Computed values

ωB97M-V//ωB97X-D3(BJ) run on the gas-phase protolysis Ir(acac)(CO)2 + HI → IrI(CO)2 + Hacac, Hacac: acetylacetone (enol), acac: acetylacetonate (remark: this method missed its lab check on transition metals' reaction enthalpies) finished: reaction enthalpy at 298 K = 67.2 kJ/mol, Gibbs energy of reaction at 100 °C and 1 bar = 44.8 kJ/mol, Gibbs energy of reaction at 200 °C and 1 bar = 38.8 kJ/mol, Gibbs energy of reaction at 300 °C and 1 bar = 32.9 kJ/mol, Gibbs energy of reaction at 400 °C and 1 bar = 27.2 kJ/mol
ωB97M(2)//PBE0-D3(BJ) run on gas-phase reaction Co(Me-amd)2 → Co(Me-amd)(CH3) + CH3NCNCH3, Me-amd: N,N'-dimethylacetamidinate (remark: not checked against measurements; a ground state's spin is unsure) finished: reaction enthalpy at 298 K = 238.8 kJ/mol
PW6B95-D3(BJ)//ωB97X-D3(BJ) run on gas-phase abstraction Ti(N(CH3)2)4 + H → Ti(CH3NCH2)(N(CH3)2)3 + H2 (remark: the same calculation in ωB97M-V missed its lab check on transition metals' reaction enthalpies) finished: reaction enthalpy at 298 K = -73.9 kJ/mol
ωB97M(2)//PBE0-D3(BJ) run on the gas-phase reaction SnEt4 + H2O → SnEt3(OH) + C2H6 (remark: not checked against measurements) finished: reaction enthalpy at 298 K = -55.6 kJ/mol